Computed values

| compound | symmetry | case | method | remark | formation energy [eV] |
|---|---|---|---|---|---|
| Al8 Fe4 Lu1 | I4/mmm | neutral vacant aluminum site (VAl) (12-fold site), 26-atom cell, from the pure elements | vdW-DF2 | doubtful: it includes the strain energy of another functional's geometry | 1.85 |